Relaxed structures from a DFT study of an In vacancy near the interface of HfO2 on In-terminated InAs(001)

They can include metastable forms and reference structures, such as a clean host or a free molecule. Learned potentials proposed many of the starting structures, and made any amorphous part.

A periodic cell (As80H4Hf84In95O190, charge -1), relaxed in HSE06:
453
Lattice="12.2171 12.2171 0 -12.2171 12.2171 0 -0.5656 0.4822 28.2393" pbc="T T T"
In -6.557 9.541 0.003
O -11.333 13.004 0.008
In 5.968 9.356 0.095
In -0.23 2.771 0.247
In -0.327 15.006 0.24
In -6.331 15.673 0.179
In 2.834 5.892 0.286
In -3.429 7.048 0.341
O 0.58 12.931 0.364
In 5.98 15.569 0.406
In -3.437 19.008 0.434
In -3.198 11.922 0.504
In 9.27 11.856 0.458
In 3.131 18.003 0.632
In -9.4 12.344 0.749
As 4.472 13.717 1.525
As 4.421 7.674 1.58
As -1.487 20.182 1.647
As -4.806 17.131 1.747
As 1.163 4.518 1.769
As -4.633 5.036 1.757
As -7.742 7.78 1.764
As 0.469 9.684 1.755
As 7.363 10.763 1.835
As -2.085 13.895 1.771
As -7.684 13.991 1.818
As 1.192 16.701 1.764
As -4.999 10.701 1.872
As 10.363 13.778 1.854
As -1.448 8.044 1.975
As 1.31 22.916 2.05
In -0.039 12.327 2.388
In 3.003 15.216 3.123
In 2.73 8.978 3.202
In -0.234 18.423 3.182
In 2.868 3.193 3.302
In 5.876 6.34 3.341
In 9.036 9.229 3.258
In 5.849 12.431 3.267
In 8.879 15.462 3.282
In -0.211 6.127 3.369
In -6.246 6.356 3.381
In 11.99 12.329 3.392
In -6.323 12.374 3.384
In -3.415 15.491 3.357
In 2.903 21.359 3.388
In -3.237 9.419 3.471
As 1.299 13.668 4.471
As 4.292 10.707 4.631
As -1.577 11.022 4.694
As 4.363 16.921 4.727
As 4.351 4.759 4.84
As 7.474 7.781 4.839
As 7.413 13.878 4.839
As -1.748 16.931 4.786
As 1.299 19.859 4.837
As 1.35 1.658 4.852
As -1.776 4.657 4.878
As 1.303 7.621 4.936
As -4.726 7.812 4.935
As -7.841 10.798 4.88
As 10.442 10.801 4.877
As -4.818 13.892 4.916
In -0.159 15.255 6.118
In 2.772 12.249 6.164
In -0.283 9.327 6.261
In 5.863 9.312 6.278
In -3.192 12.312 6.325
In 5.847 15.415 6.312
In 2.852 18.367 6.345
In -0.193 21.464 6.324
In -0.18 3.165 6.384
In -3.262 6.22 6.418
In -6.29 9.326 6.428
In -9.379 12.32 6.38
In 8.926 12.346 6.378
In -6.367 15.427 6.386
In -3.26 18.43 6.36
In 2.853 6.186 6.474
As 1.339 10.753 7.817
As 4.271 13.832 7.757
As -1.666 13.865 7.821
As 1.263 16.842 7.809
As -1.712 7.765 7.883
As 4.4 7.78 7.888
As -4.72 10.824 7.936
As 7.401 10.787 7.885
As 10.5 13.844 7.888
As -7.894 13.894 7.913
As 7.367 16.926 7.885
As -4.821 16.955 7.895
As -1.731 19.959 7.875
As 4.366 19.953 7.866
As 1.336 22.974 7.883
As 1.279 4.708 7.98
In -0.18 12.278 9.335
In 5.817 12.35 9.315
In -3.202 15.424 9.305
In 8.968 15.427 9.341
In 2.864 9.284 9.418
In -6.325 12.355 9.376
In 2.812 15.377 9.363
In -0.202 18.439 9.4
In 5.869 18.467 9.44
In -3.256 21.454 9.431
In 2.879 21.469 9.432
In -0.207 24.487 9.386
In 2.821 3.194 9.482
In -0.22 6.302 9.489
In 5.89 6.273 9.452
In -3.224 9.234 9.469
As -4.746 13.911 10.794
As 7.409 13.884 10.771
As -1.822 4.778 10.948
As -1.57 10.686 10.948
As -7.788 10.779 10.938
As 4.41 10.791 10.938
As -10.96 13.844 10.919
As 1.279 13.841 10.882
As -1.796 16.983 10.931
As 4.275 16.982 10.945
As 4.304 4.81 10.994
As -4.812 7.742 11.015
As 1.332 7.822 11.032
As -4.806 19.978 11.026
As 1.31 19.995 10.989
As -1.621 22.894 10.954
In -3.263 12.236 12.183
In 8.916 12.25 12.184
In -6.222 15.5 12.298
In 5.964 15.483 12.289
In -0.3 3.188 12.377
In -9.383 12.315 12.366
In 2.823 12.319 12.375
In -0.281 15.383 12.354
In -3.305 6.256 12.606
In 2.794 6.329 12.633
In -6.257 9.323 12.585
In 5.943 9.335 12.584
In -3.281 18.476 12.585
In 2.787 18.521 12.592
In -0.024 9.344 12.745
In -0.041 21.53 12.711
As -7.725 13.874 13.657
As -1.971 13.88 13.726
As 4.487 13.862 13.672
As 10.207 13.902 13.729
As -4.484 10.765 13.931
As 7.696 10.789 13.939
As 1.238 4.593 14.009
As 1.241 16.797 13.989
As -4.866 16.887 14.107
As 7.32 16.875 14.11
As -1.638 7.649 14.164
As -7.939 7.935 14.151
As 4.288 7.953 14.184
As -10.73 11.025 14.208
As 1.509 11.026 14.243
As -1.644 19.87 14.165
In -6.199 12.349 15.1
In 5.99 12.352 15.156
In -9.125 15.387 15.218
In 3.087 15.382 15.217
In -0.395 0.445 15.308
In -0.384 12.637 15.331
In -0.689 5.547 15.526
In -3.661 14.934 15.483
In 8.536 14.952 15.517
In -0.683 17.754 15.502
In -6.618 18.296 15.466
In 5.57 18.289 15.47
In -2.747 9.428 15.745
In -2.791 21.675 15.704
In -8.986 9.726 15.935
In 3.235 9.713 15.994
O -2.12 4.14 16.133
O 3.925 4.903 16.058
O -1.118 10.802 16.08
O -2.129 16.359 16.11
O 3.913 17.106 16.071
O -1.152 23.048 16.052
O -7.071 10.827 16.207
O 5.132 10.829 16.27
O -5.522 13.913 16.417
O 6.669 13.905 16.473
O -9.519 13.975 16.614
O 2.711 13.959 16.607
O -0.159 1.988 16.812
O -0.146 14.225 16.79
H -3.996 9.338 16.921
H 8.224 9.355 16.928
O -2.787 13.935 17.184
O 9.401 13.964 17.221
O 1.568 21.524 17.311
O 1.574 9.288 17.358
O 5.63 6.36 17.615
O -1.305 8.372 17.594
O 5.63 18.549 17.617
O -3.773 18.799 17.637
O -1.318 20.61 17.574
O -0.418 5.387 17.707
O -3.737 6.543 17.67
O -0.43 17.616 17.675
Hf -0.27 22.368 17.75
O -8.09 9.085 17.796
Hf -0.253 10.133 17.805
Hf -1.505 15.467 17.827
Hf -1.502 3.252 17.853
O 4.118 9.075 17.868
Hf 1.455 13.954 18.032
Hf 3.872 5.335 18.063
Hf -10.763 13.946 18.052
Hf 3.87 17.518 18.083
Hf -6.527 10.382 18.163
Hf 5.655 10.382 18.233
O -11.424 11.979 18.327
O 0.787 11.982 18.305
Hf 5.838 14.045 18.313
Hf -6.35 14.054 18.259
O -7.477 15.622 18.322
O 4.692 15.588 18.345
Hf -1.933 6.749 18.549
O -4.667 11.419 18.526
O -7.288 12.312 18.481
Hf -1.967 18.968 18.49
O 2.31 3.952 18.574
O -2.092 10.907 18.627
O 10.107 10.928 18.634
O 7.521 11.429 18.564
O 4.902 12.307 18.55
O 2.276 16.163 18.564
O 2.301 6.566 18.672
O 2.307 18.787 18.689
Hf -3.116 12.734 18.807
Hf 9.064 12.745 18.829
Hf -5.125 6.816 18.962
O -5.294 8.9 18.959
O 6.923 8.914 18.985
Hf -5.128 19.06 18.966
O -2.474 16.847 19.127
Hf 2.582 20.93 19.081
O 0.119 3.121 19.221
O -2.461 4.611 19.177
Hf 2.544 8.719 19.152
O -4.642 14.271 19.249
O 0.101 15.345 19.213
O 7.55 14.275 19.304
Hf 0.767 17.411 19.449
Hf 0.791 5.221 19.457
O -2.188 14.384 19.629
O -2.193 2.15 19.672
O 0.49 9.658 19.749
Hf -3.579 9.986 19.731
Hf 8.629 9.996 19.75
O -9.585 13.57 19.689
O 2.582 13.555 19.69
O 0.46 21.867 19.679
O -9.314 10.628 19.76
O 2.895 10.639 19.82
O -3.203 7.806 19.86
O -3.206 20.01 19.867
O 4.372 5.199 20.042
O -0.43 6.864 20.016
O -0.457 19.122 19.95
O -5.01 5.084 20.054
O -4.976 17.334 20.07
O 4.354 17.371 20.056
O -7.893 7.969 20.184
O -6.868 10.482 20.219
Hf -8.67 15.477 20.201
O 4.339 7.972 20.275
O 5.337 10.471 20.306
Hf 3.463 15.467 20.264
Hf -3.726 15.745 20.314
Hf 8.462 15.764 20.347
Hf -10.998 11.518 20.421
Hf 1.21 11.588 20.417
O -7.122 14.124 20.402
Hf 4.222 12.149 20.513
Hf -7.956 12.155 20.45
O 5.029 14.127 20.476
O -0.537 12.595 20.555
O 11.738 12.555 20.614
O -3.195 11.86 20.735
O 8.99 11.874 20.767
O 2.179 4.929 21.023
O 2.141 17.17 20.985
Hf -0.703 2.4 21.132
O 1.867 7.856 21.06
Hf -0.689 14.614 21.131
O 1.827 20.115 21.094
O -1.98 9.533 21.278
Hf -0.067 20.669 21.27
O -2.011 21.771 21.255
O -0.285 4.526 21.441
O -0.284 16.818 21.391
Hf 3.451 18.783 21.407
Hf 3.477 6.571 21.46
O -5.38 7.314 21.456
Hf -0.021 8.482 21.467
Hf -6.6 8.955 21.504
O -5.37 19.541 21.503
Hf 5.618 8.948 21.599
O -4.541 9.768 21.676
O 7.658 9.774 21.734
O -9.55 12.192 21.827
O 1.194 2.51 21.895
O 2.617 12.284 21.851
O -6.401 12.351 21.918
O 1.208 14.806 21.864
O -2.458 15.48 21.948
O -2.512 3.278 22.026
O -3.414 5.809 22.013
Hf -3.397 7.927 21.962
O 5.749 12.348 21.982
O -5.238 15.529 21.994
O 6.924 15.518 22.05
Hf -3.346 20.172 22.005
Hf -1.639 11.525 22.084
Hf 10.558 11.551 22.111
O -3.367 18.066 22.064
O 0.37 10.657 22.154
O -8.475 15.104 22.243
O 0.39 22.697 22.169
O 3.697 15.184 22.306
Hf -5.357 17.537 22.259
Hf 6.84 17.522 22.325
O 4.956 17.888 22.531
O -1.497 7.336 22.573
Hf -6.673 14.172 22.587
Hf 5.451 14.2 22.643
O -7.292 17.741 22.557
O -1.363 19.657 22.616
O -1.104 1.203 22.722
Hf 1.387 4.419 22.828
Hf -1.708 5.156 22.829
O -8.003 8.125 22.768
O -0.939 13.379 22.778
Hf -1.671 17.3 22.813
O 4.291 8.001 22.897
Hf 1.409 16.75 22.883
Hf 7.122 11.454 23.247
Hf -9.835 13.674 23.22
O -6.589 10.129 23.253
Hf -4.997 11.427 23.252
Hf 2.239 13.732 23.296
O 2.7 18.185 23.303
O 2.598 6.025 23.419
O 5.616 10.086 23.383
O -3.084 12.249 23.42
O 0.542 8.465 23.494
O 8.999 12.291 23.486
O 0.132 5.663 23.802
O 0.067 17.883 23.857
O -3.61 8.118 23.955
Hf 9.818 14.242 24.033
O -3.567 20.277 23.971
O -1.367 10.284 24.069
O -8.087 13.308 24.118
O -5.472 13.301 24.074
O 6.638 13.298 24.13
O 4.014 13.355 24.141
O -1.086 15.737 24.123
O -1.356 22.942 24.053
O -1.067 3.549 24.163
Hf -2.231 14.08 24.164
O 1.949 3.218 24.328
O -5.38 5.363 24.342
O -11.183 12.716 24.342
O -5.384 17.621 24.312
Hf 0.804 10.529 24.39
O 1.86 15.5 24.367
Hf 4.486 18.448 24.43
Hf 0.725 22.869 24.4
Hf 4.711 6.155 24.471
O 2.9 10.641 24.458
Hf -1.648 8.274 24.617
Hf -7.953 9.311 24.557
O 1.2 12.589 24.593
O -2.481 5.589 24.677
Hf 4.299 9.248 24.734
O -9.461 10.665 24.714
O -2.375 17.947 24.666
O 0.37 20.855 24.654
Hf -1.57 20.022 24.771
Hf 1.391 7.147 24.892
O -3.771 15.236 24.881
O -4.437 10.589 25.012
O 7.74 10.552 25.047
O 8.334 15.205 24.982
O -6.471 7.865 25.064
O 5.873 7.854 25.16
O 3.165 19.945 25.234
O 3.357 7.533 25.386
O -8.038 16.749 25.409
O 4.152 16.812 25.4
O 10.63 13.237 25.563
Hf -0.71 4.934 25.738
Hf -4.73 8.659 25.728
Hf 9.62 11.26 25.66
O -1.456 13.223 25.718
Hf -0.569 17.001 25.725
Hf -4.576 20.778 25.742
O -0.562 7.045 25.777
O 1.151 9.051 25.756
Hf -3.912 17.084 25.845
Hf -4.047 4.887 25.867
Hf 3.604 12.273 25.95
Hf -5.203 14.081 25.933
Hf -2.433 11.231 26.035
Hf -8.299 12.283 26.041
Hf 6.871 13.982 26.038
O -2.447 21.373 25.989
O -2.62 9.1 26.149
O -7.204 10.449 26.106
Hf 1.318 19.692 26.146
Hf 2.534 3.746 26.232
O 1.409 5.466 26.158
O -0.276 11.131 26.225
O -0.684 19.031 26.235
Hf -11.864 13.333 26.258
Hf 2.591 15.995 26.325
O 1.373 17.616 26.284
O 0.224 23.456 26.3
O 4.653 10.368 26.436
O -9.751 13.797 26.506
O 2.522 13.967 26.523
O 0.287 3.249 26.58
O -4.182 6.759 26.64
O -3.963 12.805 26.646
O -4.02 18.941 26.637
O 8.207 12.732 26.684
Hf 0.566 13.123 26.686
O 5.225 13.152 26.694
O -6.897 13.465 26.705
O 0.302 15.325 26.701
O -5.346 15.925 26.919
O -2.176 16.572 26.937
O 6.808 15.817 27.005
O -2.153 4.459 27.054
O 2.064 11.62 27.174
H 2.871 19.313 27.361
In 0.857 9.931 27.599
O 0.937 20.876 27.599
O 7.115 8.849 27.699
O -5.26 8.967 27.682
O 10.073 11.176 27.668
O 3.363 4.605 27.944
H 1.376 7.801 27.863
O -8.744 11.537 27.88
O -2.409 11.124 27.951
O 3.496 16.721 28.038
In -0.381 22.327 28.157

A periodic cell (As80H4Hf84In95O190, charge -2, net moment 1 μB), relaxed in HSE06:
453
Lattice="12.2171 12.2171 0 -12.2171 12.2171 0 -0.5656 0.4822 28.2393" pbc="T T T"
In -6.559 9.554 0.008
O -11.324 12.994 0.017
In 5.97 9.347 0.102
In -0.331 15.019 0.226
In -6.335 15.669 0.192
In -0.216 2.782 0.263
O 0.61 12.982 0.312
In 2.872 5.897 0.367
In -3.558 6.947 0.391
In 5.922 15.474 0.411
In -3.437 19.004 0.437
In -3.166 11.933 0.544
In 9.275 11.857 0.47
In 3.137 18.006 0.64
In -9.402 12.336 0.772
As 4.406 13.639 1.541
As 4.465 7.676 1.626
As -1.487 20.175 1.655
As 1.156 4.526 1.798
As -4.74 4.922 1.769
As -7.736 7.776 1.778
As -1.542 7.983 1.798
As 0.616 9.727 1.836
As 7.365 10.764 1.841
As -2 13.862 1.824
As -7.687 13.988 1.833
As 1.198 16.699 1.766
As -4.781 17.107 1.755
As -4.987 10.691 1.871
As 10.368 13.78 1.861
As 1.308 22.904 2.068
In 0.124 12.316 2.334
In 2.999 15.203 3.138
In 2.818 9.071 3.218
In -0.23 18.413 3.188
In 2.859 3.194 3.313
In -0.298 6.194 3.303
In 9.036 9.226 3.265
In 5.856 12.432 3.282
In 8.866 15.454 3.296
In -6.265 6.319 3.401
In 5.907 6.316 3.358
In -3.199 9.32 3.402
In 11.99 12.33 3.399
In -6.308 12.362 3.38
In -3.383 15.458 3.357
In 2.909 21.345 3.401
As 1.308 13.672 4.504
As 4.355 10.724 4.7
As -1.582 10.973 4.651
As 4.356 4.751 4.848
As -1.739 16.921 4.797
As 4.344 16.903 4.753
As 1.296 19.852 4.848
As 1.35 1.651 4.864
As -1.771 4.661 4.867
As 1.314 7.63 4.868
As -4.734 7.795 4.925
As 7.492 7.773 4.858
As -7.834 10.792 4.883
As 10.444 10.797 4.884
As -4.803 13.875 4.919
As 7.415 13.87 4.859
In -0.153 15.248 6.134
In -0.272 9.306 6.221
In 2.783 12.253 6.185
In 5.895 9.301 6.318
In -3.173 12.257 6.296
In 5.846 15.407 6.327
In -0.193 21.46 6.332
In -0.187 3.172 6.376
In -3.264 6.211 6.408
In 2.826 6.2 6.44
In -6.283 9.307 6.421
In -9.373 12.311 6.382
In 8.928 12.337 6.39
In -6.356 15.415 6.38
In -3.245 18.42 6.37
In 2.839 18.356 6.363
As 1.336 10.738 7.809
As -1.675 13.839 7.81
As 4.278 13.83 7.785
As 1.257 16.835 7.835
As -1.705 7.758 7.869
As 4.394 7.764 7.885
As -4.72 10.811 7.933
As 7.423 10.783 7.919
As 10.504 13.844 7.891
As -7.887 13.888 7.913
As -4.816 16.945 7.898
As 7.37 16.923 7.892
As 4.364 19.946 7.87
As -1.724 19.953 7.89
As 1.339 22.97 7.889
As 1.282 4.709 7.972
In -0.177 12.267 9.326
In 5.824 12.346 9.332
In -3.197 15.405 9.297
In 8.971 15.424 9.343
In 5.888 6.263 9.447
In 2.865 9.28 9.41
In -6.32 12.345 9.371
In 2.816 15.375 9.38
In -0.2 18.435 9.416
In 5.871 18.464 9.443
In 2.881 21.462 9.435
In -0.204 24.488 9.387
In 2.823 3.194 9.471
In -0.22 6.299 9.479
In -3.216 9.222 9.456
In -3.242 21.446 9.452
As -4.745 13.903 10.795
As 7.417 13.884 10.783
As -1.817 4.777 10.949
As -1.569 10.679 10.945
As -7.786 10.776 10.94
As 4.409 10.782 10.943
As -10.955 13.846 10.918
As 1.276 13.831 10.884
As -1.801 16.972 10.934
As 4.304 4.804 10.995
As -4.807 7.741 11.015
As 1.333 7.818 11.028
As 4.279 16.983 10.957
As -4.808 19.968 11.029
As 1.313 19.994 11.001
As -1.609 22.894 10.967
In -3.259 12.23 12.179
In 8.923 12.248 12.19
In -6.222 15.494 12.296
In 5.968 15.483 12.295
In -0.296 3.188 12.377
In -9.379 12.315 12.364
In 2.824 12.314 12.376
In -0.28 15.377 12.354
In -3.3 6.255 12.604
In 2.795 6.328 12.629
In -6.252 9.321 12.583
In 5.945 9.329 12.585
In -3.283 18.468 12.585
In 2.792 18.521 12.599
In -0.022 9.34 12.739
In -0.034 21.531 12.72
As -7.725 13.875 13.66
As -1.973 13.875 13.726
As 4.488 13.861 13.673
As 10.212 13.903 13.732
As -4.483 10.767 13.932
As 7.697 10.786 13.941
As 1.238 4.596 14.011
As 1.241 16.795 13.989
As -4.871 16.885 14.11
As 7.325 16.878 14.113
As -1.636 7.649 14.165
As -7.934 7.937 14.154
As 4.287 7.95 14.185
As -10.724 11.03 14.212
As 1.508 11.023 14.243
As -1.646 19.869 14.164
In -6.196 12.352 15.101
In 5.991 12.351 15.155
In -9.125 15.391 15.219
In 3.089 15.384 15.216
In -0.39 0.449 15.311
In -0.383 12.635 15.329
In -0.687 5.552 15.532
In -3.663 14.934 15.481
In 8.539 14.955 15.517
In -0.683 17.755 15.497
In -6.621 18.295 15.471
In 5.577 18.293 15.471
In -2.749 9.43 15.742
In -2.789 21.675 15.706
In -8.983 9.731 15.935
In 3.233 9.711 15.994
O -1.149 23.05 16.048
O -2.118 4.145 16.135
O 3.92 4.907 16.065
O -1.118 10.8 16.079
O -2.129 16.361 16.105
O 3.916 17.11 16.067
O -7.068 10.832 16.209
O 5.131 10.827 16.267
O -5.525 13.917 16.419
O 6.672 13.905 16.471
O -9.516 13.982 16.618
O 2.707 13.96 16.603
O -0.156 1.994 16.812
O -0.149 14.226 16.786
H -3.995 9.334 16.921
H 8.227 9.357 16.931
O -2.789 13.939 17.181
O 9.404 13.968 17.22
O 1.568 21.528 17.309
O 1.573 9.287 17.358
O 5.627 6.362 17.619
O -1.303 8.372 17.595
O 5.632 18.555 17.617
O -3.775 18.802 17.634
O -1.319 20.615 17.571
O -0.417 5.39 17.713
O -3.737 6.547 17.676
O -0.432 17.621 17.67
Hf -0.269 22.374 17.747
O -8.09 9.09 17.796
Hf -0.254 10.133 17.805
Hf -1.507 15.47 17.823
Hf -1.501 3.257 17.855
O 4.115 9.076 17.868
Hf 1.452 13.953 18.029
Hf 3.868 5.339 18.071
Hf -10.762 13.951 18.055
Hf 3.87 17.524 18.079
Hf -6.527 10.388 18.166
Hf 5.653 10.383 18.23
O -11.423 11.983 18.322
O 0.787 11.983 18.301
Hf 5.838 14.049 18.31
Hf -6.354 14.059 18.261
O -7.479 15.628 18.325
O 4.693 15.592 18.337
O -4.668 11.423 18.524
O -7.29 12.317 18.483
O 4.903 12.31 18.544
Hf -1.968 18.972 18.486
O 2.308 3.957 18.584
Hf -1.932 6.754 18.557
O -2.094 10.908 18.622
O 10.107 10.933 18.628
O 7.52 11.432 18.56
O 2.276 16.17 18.557
O 2.298 6.571 18.682
O 2.307 18.793 18.682
Hf -3.117 12.736 18.805
Hf 9.063 12.75 18.827
Hf -5.124 6.822 18.966
O -5.294 8.906 18.962
O 6.922 8.916 18.98
Hf -5.128 19.063 18.966
O -2.477 16.851 19.122
Hf 2.581 20.936 19.08
O 0.118 3.122 19.221
O -2.459 4.615 19.179
Hf 2.541 8.721 19.156
O -4.643 14.275 19.247
O 0.101 15.349 19.205
O 7.55 14.28 19.3
Hf 0.767 17.416 19.442
Hf 0.786 5.224 19.471
O -2.189 14.389 19.625
O -2.194 2.154 19.672
O 0.49 9.659 19.75
Hf -3.578 9.991 19.735
Hf 8.628 9.999 19.743
O -9.587 13.572 19.691
O 2.587 13.562 19.681
O 0.46 21.873 19.676
O -9.314 10.633 19.759
O 2.895 10.644 19.814
O -3.203 7.814 19.864
O -0.457 19.128 19.944
O -3.208 20.012 19.863
O 4.369 5.203 20.049
O -0.431 6.87 20.022
O 4.355 17.376 20.049
O -5.009 5.088 20.052
O -4.979 17.336 20.067
O -7.892 7.976 20.181
O -6.867 10.489 20.221
Hf -8.673 15.481 20.21
O 4.333 7.977 20.277
O 5.335 10.474 20.301
Hf 3.463 15.471 20.257
Hf -3.73 15.75 20.311
Hf 8.462 15.767 20.347
Hf -10.997 11.524 20.421
Hf 1.209 11.586 20.418
O -7.123 14.13 20.401
Hf -7.956 12.162 20.456
Hf 4.222 12.154 20.507
O 5.032 14.132 20.467
O -0.532 12.601 20.55
O 11.738 12.56 20.606
O -3.189 11.866 20.727
O 8.989 11.877 20.761
O 2.177 4.936 21.036
O 2.141 17.179 20.977
Hf -0.7 2.406 21.133
O 1.865 7.866 21.071
Hf -0.688 14.621 21.124
O 1.826 20.121 21.088
O -2.012 21.776 21.246
O -1.98 9.542 21.279
Hf -0.068 20.676 21.266
O -0.285 4.531 21.433
O -0.288 16.825 21.381
Hf 3.454 18.789 21.403
Hf 3.472 6.577 21.469
O -5.379 7.321 21.459
Hf -0.018 8.495 21.483
Hf -6.6 8.961 21.506
O -5.374 19.545 21.497
Hf 5.616 8.953 21.599
O -4.541 9.775 21.682
O 7.658 9.776 21.727
O -9.552 12.195 21.828
O 2.619 12.289 21.842
O 1.212 14.816 21.847
O 1.197 2.519 21.895
O -6.398 12.361 21.921
O -2.462 15.487 21.944
O -2.51 3.283 22.025
O -3.412 5.82 22.007
Hf -3.397 7.938 21.97
O 5.757 12.353 21.971
O -5.238 15.534 21.996
O 6.929 15.522 22.046
Hf -3.35 20.178 22.002
Hf -1.639 11.533 22.085
Hf 10.555 11.555 22.106
O -3.373 18.073 22.061
O 0.37 10.657 22.151
O -8.47 15.104 22.246
O 0.387 22.703 22.164
Hf -5.372 5.309 22.33
O 3.705 15.189 22.296
Hf -5.363 17.542 22.26
O 4.959 17.892 22.522
O -1.496 7.352 22.578
Hf -6.671 14.176 22.596
Hf 5.456 14.202 22.637
O -7.298 17.744 22.561
O -1.368 19.664 22.608
O -1.097 1.203 22.718
Hf 1.38 4.43 22.844
Hf -1.706 5.169 22.824
O -8.003 8.128 22.766
O -0.945 13.391 22.767
Hf -1.674 17.311 22.806
O 4.296 8.005 22.899
Hf 1.406 16.765 22.873
O -6.603 10.142 23.242
Hf 7.126 11.46 23.246
Hf -9.838 13.68 23.223
Hf -5.003 11.43 23.271
Hf 2.243 13.746 23.282
O 2.7 18.195 23.295
O 2.594 6.037 23.429
O 5.617 10.094 23.38
O -3.093 12.26 23.406
O 0.543 8.482 23.521
O 8.999 12.305 23.473
O 0.12 5.685 23.79
O 0.063 17.897 23.844
O -3.601 8.12 23.964
Hf 9.829 14.247 24.029
O -3.57 20.287 23.967
O -1.366 22.939 24.045
O -1.04 3.547 24.145
O -1.365 10.306 24.068
O -8.089 13.308 24.117
O -5.476 13.305 24.09
O 6.633 13.294 24.128
O 4.019 13.358 24.123
Hf -2.245 14.096 24.145
O -1.093 15.751 24.113
O 1.956 3.218 24.326
O -5.387 5.359 24.34
O -11.187 12.722 24.345
O 1.86 15.513 24.346
O -5.386 17.628 24.311
Hf 0.801 10.538 24.412
Hf 4.493 18.465 24.422
Hf 0.719 22.877 24.398
Hf 4.7 6.166 24.474
O 2.894 10.639 24.462
Hf -1.647 8.3 24.629
Hf -7.953 9.325 24.558
O 1.187 12.603 24.558
O 0.37 20.861 24.645
O -2.497 5.557 24.667
Hf 4.303 9.258 24.738
O -9.472 10.667 24.712
O -2.379 17.959 24.661
Hf -1.572 20.035 24.766
Hf 1.379 7.16 24.928
O -3.781 15.242 24.881
O -6.463 7.88 25.046
O -4.452 10.594 25.023
O 7.747 10.559 25.044
O 8.334 15.193 24.976
O 5.872 7.859 25.163
O 3.17 19.955 25.234
O 3.351 7.553 25.383
O -8.039 16.759 25.413
O 4.15 16.836 25.399
O 10.632 13.239 25.561
Hf -0.72 4.927 25.731
Hf 9.629 11.265 25.67
O -1.469 13.25 25.701
Hf -0.573 17.021 25.715
Hf -4.575 20.786 25.744
O -0.584 7.039 25.777
Hf -4.726 8.651 25.754
O 1.112 9.069 25.808
Hf -3.917 17.091 25.843
Hf -4.051 4.875 25.878
Hf 3.62 12.289 25.939
Hf -8.302 12.295 26.044
Hf 6.884 13.976 26.038
Hf -5.2 14.085 25.951
O -2.448 21.377 25.991
O 1.388 5.432 26.103
O -2.623 9.127 26.149
O -7.215 10.468 26.101
Hf -2.432 11.254 26.054
Hf 1.321 19.708 26.142
Hf 2.532 3.755 26.235
O -0.277 11.171 26.223
O -0.686 19.048 26.231
Hf -11.863 13.336 26.268
Hf 2.586 16.02 26.312
O 1.369 17.639 26.263
O 0.202 23.453 26.295
O 4.663 10.377 26.436
O -9.757 13.803 26.498
O 2.536 13.995 26.48
O 0.269 3.24 26.588
O -4.208 6.743 26.636
Hf 0.574 13.164 26.641
O -4.023 18.946 26.636
O 8.216 12.725 26.692
O -3.964 12.811 26.676
O 5.231 13.162 26.701
O -6.905 13.484 26.709
O 0.306 15.356 26.673
O -5.345 15.933 26.924
O -2.177 16.582 26.932
O -2.166 4.451 27.047
O 6.799 15.797 27.008
O 2.071 11.667 27.128
H 2.869 19.308 27.363
In 0.856 10.017 27.639
O 0.941 20.886 27.6
H 1.471 7.678 27.748
O -5.325 8.924 27.679
O 7.123 8.853 27.701
O 10.075 11.173 27.678
O 3.362 4.611 27.948
O -8.754 11.541 27.88
O -2.376 11.152 27.962
O 3.469 16.703 28.041
In -0.38 22.329 28.168
